DFT results

Compound & Symmetry & System & Method & Calculated band-gap energy [eV] \\
\hline
monoclinic BaCaAg$_2$As$_2$ & No. 12 & - & GW (G0W0 from r2SCAN) & 0.33 \\
cubic Na$_2$PdH$_6$ & No. 225 & +3% [001] uniaxial strain, lateral dimensions fixed & DD-r2SCANH & 5.11 \\